Computed values

Q: What does r2SCAN meta-GGA give for a neutral arsenic-on-phosphorus antisite (site 1 of 3) in Al6As2P3Sb (space group Cm, no. 8) (36-atom cell, from the pure elements)?
A: The defect formation energy is 0.16 eV.